Calculated properties

Formula & Space group & System & Method & Hole mass (harmonic mean over directions) [m_e] \\
\hline
monoclinic K2 O9 Ti4 & C2/m & under 4 GPa & DFT-r2SCAN & 5.056 \\